- Sc2Hf2Rh3 (R-3m): DFT-r2SCAN 3d-projected local density of states at the Fermi level per eV per scandium atom 0.35, 5d-projected local density of states at the Fermi level per eV per hafnium atom 0.43, 4d-projected local density of states at the Fermi level per eV per rhodium atom 0.11
- monoclinic MoVAs4 (Cm): DFT-r2SCAN 3d-projected local density of states at the Fermi level per eV per vanadium atom 0.70, 4d-projected local density of states at the Fermi level per eV per molybdenum atom 0.48, 4s-projected local density of states at the Fermi level per eV per arsenic atom 0.014, 4p-projected local density of states at the Fermi level per eV per arsenic atom 0.086
- orthorhombic In4Pd4Ba3 (Immm): DFT-r2SCAN 5d-projected local density of states at the Fermi level per eV per barium atom 0.32, 4d-projected local density of states at the Fermi level per eV per palladium atom 0.13, 5s-projected local density of states at the Fermi level per eV per indium atom 0.044, 5p-projected local density of states at the Fermi level per eV per indium atom 0.54
- orthorhombic Au4Mg4Ca3 (Immm): DFT-r2SCAN 3d-projected local density of states at the Fermi level per eV per calcium atom 0.49, 5d-projected local density of states at the Fermi level per eV per gold atom 0.036
- ZrGa2Al (I-4m2): DFT-r2SCAN 4d-projected local density of states at the Fermi level per eV per zirconium atom 0.61, 4s-projected local density of states at the Fermi level per eV per gallium atom 0.017, 4p-projected local density of states at the Fermi level per eV per gallium atom 0.13, 3p-projected local density of states at the Fermi level per eV per aluminum atom 0.13
- tetragonal Ru4CoZr5 (P4/mmm): DFT-r2SCAN 4d-projected local density of states at the Fermi level per eV per zirconium atom 0.36, 3d-projected local density of states at the Fermi level per eV per cobalt atom 0.25, 4d-projected local density of states at the Fermi level per eV per ruthenium atom 0.18
- tetragonal FeMo3V4 (P4/mmm): DFT-r2SCAN 3d-projected local density of states at the Fermi level per eV per vanadium atom 0.54, 4d-projected local density of states at the Fermi level per eV per molybdenum atom 0.42, 3d-projected local density of states at the Fermi level per eV per iron atom 0.36
- tetragonal Sn5SbSe4 (I4/m): r²SCAN+rVV10 5s-projected local density of states at the Fermi level per eV per tin atom 0.13, 5p-projected local density of states at the Fermi level per eV per tin atom 0.16, 5s-projected local density of states at the Fermi level per eV per antimony atom 0.032, 5p-projected local density of states at the Fermi level per eV per antimony atom 0.54, 4p-projected local density of states at the Fermi level per eV per selenium atom 0.23
- orthorhombic Au5PdY6 (Cmmm): DFT-r2SCAN 4d-projected local density of states at the Fermi level per eV per yttrium atom 0.63, 4d-projected local density of states at the Fermi level per eV per palladium atom 0.18, 5d-projected local density of states at the Fermi level per eV per gold atom 0.080
- Zr2SbSe2 (R-3m): r²SCAN+rVV10 4d-projected local density of states at the Fermi level per eV per zirconium atom 1.04, 5s-projected local density of states at the Fermi level per eV per antimony atom 0.016, 5p-projected local density of states at the Fermi level per eV per antimony atom 0.12, 4p-projected local density of states at the Fermi level per eV per selenium atom 0.19
- orthorhombic Mn2Nb4Si5 (Ibam): DFT-r2SCAN 4d-projected local density of states at the Fermi level per eV per niobium atom 0.67, 3d-projected local density of states at the Fermi level per eV per manganese atom 0.53, 3p-projected local density of states at the Fermi level per eV per silicon atom 0.097
- orthorhombic PdMn3Nb2 (Ama2): DFT-r2SCAN 4d-projected local density of states at the Fermi level per eV per niobium atom 1.46, 3d-projected local density of states at the Fermi level per eV per manganese atom 0.62, 4d-projected local density of states at the Fermi level per eV per palladium atom 0.33
- hexagonal Ta6Bi2O19 (P63/mcm): DFT-r2SCAN 6s-projected local density of states at the Fermi level per eV per bismuth atom 0.038, 6p-projected local density of states at the Fermi level per eV per bismuth atom 0.001, 5d-projected local density of states at the Fermi level per eV per tantalum atom 0.002, 2p-projected local density of states at the Fermi level per eV per oxygen atom 0.011
- tetragonal Bi4Pt3PdSr2 (P-4m2): r²SCAN+rVV10 4d-projected local density of states at the Fermi level per eV per strontium atom 0.39, 4d-projected local density of states at the Fermi level per eV per palladium atom 0.37, 5d-projected local density of states at the Fermi level per eV per platinum atom 0.34, 6s-projected local density of states at the Fermi level per eV per bismuth atom 0.060, 6p-projected local density of states at the Fermi level per eV per bismuth atom 0.51
- monoclinic Ag2Sb3S6 (C2/m): DFT-r2SCAN 4d-projected local density of states at the Fermi level per eV per silver atom 0.23, 5s-projected local density of states at the Fermi level per eV per antimony atom 0.27, 5p-projected local density of states at the Fermi level per eV per antimony atom 0.048, 3p-projected local density of states at the Fermi level per eV per sulfur atom 0.52
- tetragonal HgAc2O2 (I4/mmm): r²SCAN+rVV10 5d-projected local density of states at the Fermi level per eV per mercury atom 0.008, 6d-projected local density of states at the Fermi level per eV per actinium atom 0.58, 5f-projected local density of states at the Fermi level per eV per actinium atom 0.14, 2p-projected local density of states at the Fermi level per eV per oxygen atom 0.089
- monoclinic Sc4SiAsSe2 (P2/m): DFT-r2SCAN 3d-projected local density of states at the Fermi level per eV per scandium atom 0.42, 3p-projected local density of states at the Fermi level per eV per silicon atom 0.080, 4s-projected local density of states at the Fermi level per eV per arsenic atom 0.002, 4p-projected local density of states at the Fermi level per eV per arsenic atom 0.049, 4p-projected local density of states at the Fermi level per eV per selenium atom 0.047
- orthorhombic Zn5MgLa6 (Immm): DFT-r2SCAN 5d-projected local density of states at the Fermi level per eV per lanthanum atom 1.49, 4f-projected local density of states at the Fermi level per eV per lanthanum atom 0.14, 3d-projected local density of states at the Fermi level per eV per zinc atom 0.019
- monoclinic BiHf2 (C2/m): DFT-r2SCAN 5d-projected local density of states at the Fermi level per eV per hafnium atom 0.51, 6s-projected local density of states at the Fermi level per eV per bismuth atom 0.023, 6p-projected local density of states at the Fermi level per eV per bismuth atom 0.073
- rhombohedral platinum (Pt) (R-3m): DFT-r2SCAN 5d-projected local density of states at the Fermi level per eV per platinum atom 1.60
- cubic Fe4ZrSc (F-43m): DFT-r2SCAN 3d-projected local density of states at the Fermi level per eV per scandium atom 0.19, 4d-projected local density of states at the Fermi level per eV per zirconium atom 0.24, 3d-projected local density of states at the Fermi level per eV per iron atom 0.30
- tetragonal Ir2Ti2La (I4/mmm): DFT-r2SCAN 5d-projected local density of states at the Fermi level per eV per lanthanum atom 1.15, 4f-projected local density of states at the Fermi level per eV per lanthanum atom 0.094, 3d-projected local density of states at the Fermi level per eV per titanium atom 1.25, 5d-projected local density of states at the Fermi level per eV per iridium atom 0.21
- triclinic Pt4Pd5Mg2 (P-1): DFT-r2SCAN 4d-projected local density of states at the Fermi level per eV per palladium atom 1.00, 5d-projected local density of states at the Fermi level per eV per platinum atom 1.20
- hexagonal Rh6ScP4 (P-6): DFT-r2SCAN 3d-projected local density of states at the Fermi level per eV per scandium atom 0.51, 4d-projected local density of states at the Fermi level per eV per rhodium atom 0.47, 3p-projected local density of states at the Fermi level per eV per phosphorus atom 0.19
- tetragonal Ag3La2Sr (P4/mmm): DFT-r2SCAN 4d-projected local density of states at the Fermi level per eV per strontium atom 0.62, 5d-projected local density of states at the Fermi level per eV per lanthanum atom 1.21, 4f-projected local density of states at the Fermi level per eV per lanthanum atom 0.13, 4d-projected local density of states at the Fermi level per eV per silver atom 0.066
- orthorhombic MnBaN2 (Cmce): DFT-r2SCAN 5d-projected local density of states at the Fermi level per eV per barium atom 0.11, 3d-projected local density of states at the Fermi level per eV per manganese atom 0.60, 2p-projected local density of states at the Fermi level per eV per nitrogen atom 0.23
- cubic Zr4Sb3 (I-43d): DFT-r2SCAN 4d-projected local density of states at the Fermi level per eV per zirconium atom 1.06, 5s-projected local density of states at the Fermi level per eV per antimony atom 0.015, 5p-projected local density of states at the Fermi level per eV per antimony atom 0.14
- triclinic HgCu2BiLaSr3O10 (P1): r²SCAN+U 4d-projected local density of states at the Fermi level per eV per strontium atom 0.003, 5d-projected local density of states at the Fermi level per eV per lanthanum atom 0.004, 4f-projected local density of states at the Fermi level per eV per lanthanum atom 0.006, 6s-projected local density of states at the Fermi level per eV per bismuth atom 0.20, 6p-projected local density of states at the Fermi level per eV per bismuth atom 0.015, 3d-projected local density of states at the Fermi level per eV per copper atom 0.14
- MoAl5 (R-3c): DFT-r2SCAN 4d-projected local density of states at the Fermi level per eV per molybdenum atom 0.56, 3p-projected local density of states at the Fermi level per eV per aluminum atom 0.12
- monoclinic Ir2Rh3Ni3 (C2/m): DFT-r2SCAN 3d-projected local density of states at the Fermi level per eV per nickel atom 1.15, 4d-projected local density of states at the Fermi level per eV per rhodium atom 1.10, 5d-projected local density of states at the Fermi level per eV per iridium atom 1.23
- tetragonal ZnNi6Cr (P4/mmm): DFT-r2SCAN 3d-projected local density of states at the Fermi level per eV per chromium atom 0.98, 3d-projected local density of states at the Fermi level per eV per nickel atom 0.97, 3d-projected local density of states at the Fermi level per eV per zinc atom 0.008
- orthorhombic Sn6Pd6Ca (Immm): DFT-r2SCAN 3d-projected local density of states at the Fermi level per eV per calcium atom 0.55, 4d-projected local density of states at the Fermi level per eV per palladium atom 0.30, 5s-projected local density of states at the Fermi level per eV per tin atom 0.084, 5p-projected local density of states at the Fermi level per eV per tin atom 0.42